DFT results

TaScBa2O6 (space group P4/mmm), +1.5% uniaxial strain parallel to [100]; DFT (PBEsol); minimum optical phonon frequency ω_min at the Γ point (imaginary modes negative) -140.3 cm⁻¹
TiGeO4 (space group F-43m); DFT (r2SCAN); minimum optical phonon frequency ω_min at the Γ point (imaginary modes negative) -49.15 cm⁻¹
CuPt-ordered AlGaAs2 (space group R3m), -3% uniaxial strain parallel to [0001]; MACE-MPA-0 (machine-learned potential); minimum optical phonon frequency ω_min at the Γ point (imaginary modes negative) 69.77 cm⁻¹
wurtzite gallium(III) nitride (space group P6_3mc), +1% uniaxial strain parallel to [11-20]; PET-OMat-S (machine-learned potential); minimum optical phonon frequency ω_min at the Γ point (imaginary modes negative) 146.4 cm⁻¹